Cr2PGe (P-6m2); DFT-LDA; calculated band gap 0.00 eV
NiTlOF3 (P21); r2SCAN meta-GGA; net magnetic moment 0.00 μB per atom